| formula | symmetry | case | method | result |
|---|---|---|---|---|
| Ca5MgSe6 | #12 | - | r2SCAN+rVV10 and r2SCAN | strongest infrared line 190 cm-1; strongest infrared line's intensity 749 km/mol; total infrared intensity 3935 km/mol; highest polar longitudinal frequency 279 cm-1 |
| ScInF6 | #148 | n-type carriers | r2SCAN+SOC | highest power factor over relaxation time (300 K) 8.3 ×10¹⁰ W/(m K² s); highest power factor over relaxation time (600 K) 23 ×10¹⁰ W/(m K² s); highest power factor over relaxation time (900 K) 36 ×10¹⁰ W/(m K² s) |
| K2Ti4O9 | #12 | at a temperature of 300 K | r²SCAN | median speed (heat carriers along the best direction) 2.3 km/s; median lifetime (heat carriers along the best direction) 1.8 ps |
| Zr(HPO3)2 | #164 | - | r2SCAN+rVV10 | calculated band gap 4.85 eV |